Simulation summary

OH-terminated amorphous SiO₂ (4.1 OH nm⁻²), band of the bend of OH bonded to Si (mixed with the Si-O stretch of OH bonded to Si; motion of the slab's own bonds; the 4th highest in wavenumber of 4 such; one mode per cell) at the reacting site before the step O-H* + SiMe3(NMe2) → O-SiMe2(NMe2)* + CH4, slab model with a cell area of 1.5 nm² by DFT-PBEsol (remark: not checked against measurements; one small patch, and a learned potential made the glass; less sure, as it couples to atoms that were held) -> surface-normal component of the infrared intensity per cell 14 km/mol
free-standing GaTe monolayer with C at the Te site by rev-vdW-DF2 (remark: not checked against measurements) -> formation energy when neutral (from graphite and solid Te) 3.74 eV
amorphous In2O3, O atom (bonded to 4 In; 3.24 Å from the defect) at an O vacancy (charge 0; the missing O was bonded to 4 In; nearest metals In at 1.6 Å, In at 2.1 Å, In at 2.1 Å and In at 2.7 Å) by LAK on r²SCAN geometries (remark: such values missed their lab check; a learned potential made the glass; it may ionize in a larger cell) -> C_Q(¹⁷O) -3.01 MHz
single Cs adatom on a free-standing pristine 1H-TaS₂ monolayer by rev-vdW-DF2 (remark: the same calculation in r2SCAN+rVV10 missed its lab check) -> E_b at the lowest-energy site, relative to the free atom (positive = bound) 3.61 eV, E_TS − E_free atom for penetration through the sheet 8.52 eV, E_f at the lowest-energy site (μ_Cs = bulk Cs) -2.90 eV, energy at the through-sheet saddle point with respect to bulk cesium 9.24 eV
the reaction MoOI4* → MoOI3* + I* on Si-terminated tetragonal MoSi2(112) by rev-vdW-DF2 (remark: this method missed its lab check) -> transition-state energy referenced to the vapor-phase reactant -3.95 eV
bare Ru(0001), C atom (bonded to 3 H and C; C-C 1.53 Å) of intact adsorbed AlEt3, coverage 0.99 per nm² by r²SCAN ΔSCF on r²SCAN+rVV10 geometries (remark: its lab check passed, but had no case like this; partly dissociated, with a bond stretched by over 18%) -> Fermi-referenced C 1s XPS binding energy calibrated to a single measured peak 284.40 eV
unsupported 6-cation-layer (001) slab cleaved from ferroelectric o-Hf₀.₅Zr₀.₅O₂ (Pca21), polar axis c, Hf and Zr in alternate planes, 1×2 cell, with 2 × (OH⁻ added on the positive face and H⁺ added on the negative face), doped with 2 N for O and 1 O vacancy per 53 Å² cell, dopants in the outermost cation layer at the polarization's positive face by PBEsol on r²SCAN+rVV10 geometries (remark: not checked against measurements; includes a lasting rearrangement of the host) -> E_sol (NH₃ in, H₂O out) 2.027 eV per N
splitting of chemisorbed COH into adsorbed CO and a hydrogen adatom on Si-terminated WSi₂(112) with the tetragonal structure by RPBE//rev-vdW-DF2 (remark: not checked against measurements) -> ΔE_rxn (species adsorbed separately) -0.66 eV
4H-SiC(0001) with a monolayer of H (one on each outermost Si atom), etch step (*C)3SiH + HF(g) → (*C)3SiF + H2(g) (HF replacing H), lateral cell size: 0.98 nm² by transition-state theory on HSE06-D3(BJ)//r²SCAN+rVV10 with a CCSD(T) cluster correction (remark: r2SCAN+rVV10 missed its lab check on barriers; on the hexagonally stacked one of this polytype's two terraces) -> decadic logarithm of the barrier-crossing frequency per vacant site in s⁻¹ from the gas at 1 Torr and 25 °C -24.5, decadic logarithm of the barrier-crossing frequency per vacant site in s⁻¹ from the gas at 1 Torr and 250 °C -12.6, decadic logarithm of the barrier-crossing frequency per vacant site in s⁻¹ from the gas at 1 Torr and 600 °C -6.1
wurtzite Al0.83Sc0.17N with In on 16.7% of the cation sites, stress-free, one quasi-random Al32Sc8In8N48 cell, uniform polarization reversal through the layered hexagonal structure by r²SCAN+rVV10 (remark: this method missed its lab check; real films switch at far lower fields) -> forward-switching intrinsic E_c, from the steepest gradient of the energy–polarization path 25.8 MV/cm, intrinsic coercive field for backward switching, from the steepest slope of the energy path 26.2 MV/cm
a-Al₂O₃ with a surface OH coverage of 7.2 per nm², bis(ethylcyclopentadienyl)ruthenium adsorbed on a full inhibitor layer of bis(dimethylamino)dimethylsilane (bound by SiMe2(NMe2)2 + H* → SiC4H12N* + C2H7N; 1.8 per nm²), less one molecule per cell,, 1.11 nm² periodic slab model by transition-state theory on optB88-vdW//r²SCAN+rVV10 (remark: not checked against measurements; one patch of a glass that a learned potential made; the slab has a lower form; with estimated vibrations) -> Arrhenius desorption activation energy of the intact molecule at 250 °C 1.32 eV, 150 °C rate constant for desorption as the intact molecule, as log10(k/s⁻¹) 2.5, 250 °C rate constant for desorption as the intact molecule, as log10(k/s⁻¹) 5.5, 350 °C rate constant for desorption as the intact molecule, as log10(k/s⁻¹) 7.5
N-terminated rock-salt TaN(111) / bcc Mo(110) junction, bottom-up sequence, lattice matching 5:6 (surface cells), largest strain 0.7%, in-plane rotation of close-packed rows 19° per successive crystal by DFT-r2SCAN (remark: an idealized interface) -> bottom TaN net charge per area (Bader partitioning) -6.1 e/nm², upper molybdenum net Bader charge per unit area 6.1 e/nm²
Si(001)-(2×1) with spectator H adatoms and a single P atom in the closest equivalent top-layer site without a direct bond to the reaction site, reaction SiHCl3(g) → SiHCl2* + Cl* (dissociative adsorption) at the two atoms of one dimer (bare Si and bare Si), P with no H attached, in-plane cell area 2.36 nm2 by rev-vdW-DF2//r²SCAN+rVV10 (remark: r2SCAN+rVV10 missed its lab check on barriers) -> surface reaction barrier from the adsorbed reactant, E_act 0.19 eV, transition state energy with respect to the isolated reactants -0.20 eV, barrier for the reverse reaction 2.08 eV, maximum uphill energy along the reaction pathway, from any state to any later one 0.19 eV
vapor-phase elimination of atomic Cl from RuCl₂(OH) to give RuCl(OH) by CCSD(T)//ωB97X-D3(BJ) (remark: not checked against measurements; a ground state's spin is unsure) -> ΔE_diss(0 K) 2.58 eV
12.5 cat.% Y-doped monoclinic (P21/c) ZrO₂ with charge-compensating vacancies on 3.12% of the oxygen sites and the dopants filling consecutive cation planes perpendicular to the c axis of the polar phase, fully relaxed Zr₂₈Y₄O₆₂ supercell by DFT-HSE06 (remark: not checked against measurements) -> calculated band gap (counting any defect levels) 5.19 eV
amorphous-phase InGaZnO₄, Ga atom (bonded to 4 O at 1.83 to 1.93 Å), sample 6, generated by quenching, no defect introduced by DFT-r2SCAN (remark: such values missed their lab check; a learned potential made the glass) -> ⁷¹Ga QCC (C_Q) 17.6 MHz, asymmetry η_Q of the quadrupole coupling tensor 0.79